First-principles data

Calculations on an ordered monolayer of the thiol C12H23F3S (R-SH → RS* + ½ H2, R = 12,12,12-trifluorododecyl) on bare Ag(111) surface (Γ = 3.47 molecules nm⁻², 1/cell) with optB88-vdW on rev-vdW-DF2 geometries (remark: not checked against measurements; without the metal adatoms that real thiolates bind) yield a reaction energy per molecule relative to the uncoated surface and gas-phase molecules (negative = favorable) of -2.15 eV.
Calculations on an ordered monolayer of the phosphonic acid C6H7O3P (R-PO(OH)2 → RPO3H* + ½ H2, R = phenyl) on bare ZrN(100) (3.18 molecules per nm², 1 per cell) with optB88-vdW on rev-vdW-DF2 geometries (remark: not checked against measurements) yield a reaction energy per molecule relative to the uncoated surface and gas-phase molecules (negative = favorable) of -4.47 eV.
Calculations on an ordered monolayer of the carboxylic acid C12H25NO2 (R-COOH → RCOO* + ½ H2, R = 11-aminoundecyl) on bare TiN(100) (3.2 molecules per nm², 2 per cell) with rev-vdW-DF2 (remark: not checked against measurements) yield a reaction energy per molecule relative to the uncoated surface and gas-phase molecules (negative = favorable) of -3.16 eV, a SAM formation energy per area vs the unfunctionalized surface and gas-phase precursor (favorable when negative) of -10.1 eV/nm² and a φ (uncoated substrate) of 3.18 eV.
Calculations on an ordered monolayer of the carboxylic acid C11H5F17O2 (R-COOH → RCOO* + ½ H2, R = 1H,1H,2H,2H-perfluorodecyl) on bare Co(0001) surface (Γ = 2.72 molecules nm⁻², 1/cell) with optB88-vdW on rev-vdW-DF2 geometries (remark: not checked against measurements) yield a reaction energy per molecule relative to the uncoated surface and gas-phase molecules (negative = favorable) of -2.06 eV.
Calculations on an ordered monolayer of the amine C18H39N (R-NH2 → RNH2*, R = octadecyl) on unfunctionalized AlN(10-10) (Γ = 3.24 molecules nm⁻², 1/cell) with rev-vdW-DF2 (remark: not checked against measurements; protons moved, so the layer isn't quite the equation's product) yield a reaction energy per molecule relative to the uncoated surface and gas-phase molecules (negative = favorable) of -3.89 eV and a SAM formation energy per area vs the unfunctionalized surface and gas-phase precursor (favorable when negative) of -12.6 eV/nm².
With optB88-vdW on rev-vdW-DF2 geometries, we obtain for an ordered monolayer of the alcohol C18H38O (R-OH → RO* + H*, R = octadecyl, H* on a surface anion) on bare rutile TiO2(110) (3.49 molecules per nm², 2 per cell) (remark: not checked against measurements; sensitive to the slab's thickness; protons moved, so the layer isn't quite the equation's product) a reaction energy per molecule relative to the uncoated surface and gas-phase molecules (negative = favorable) of -3.35 eV.
With BEEF-vdW on rev-vdW-DF2 geometries, we obtain for an ordered monolayer of C6H6O (R-OH → RO* + ½ H2, R = phenyl) on bare Ta(110) surface (Γ = 5.21 molecules nm⁻², 2/cell) (remark: not checked against measurements) a reaction energy per molecule relative to the uncoated surface and gas-phase molecules (negative = favorable) of -1.79 eV and a φ (uncoated substrate) of 5.01 eV.
Calculations on an ordered monolayer of the carboxylic acid C7H6O2 (R-COOH → RCOO* + ½ H2, R = phenyl) on bare Pt(111) surface (Γ = 4.28 molecules nm⁻², 2/cell) with rev-vdW-DF2 (remark: not checked against measurements) yield a reaction energy per molecule relative to the uncoated surface and gas-phase molecules (negative = favorable) of -0.59 eV, a SAM formation energy per area vs the unfunctionalized surface and gas-phase precursor (favorable when negative) of -2.5 eV/nm² and a φ (uncoated substrate) of 5.99 eV.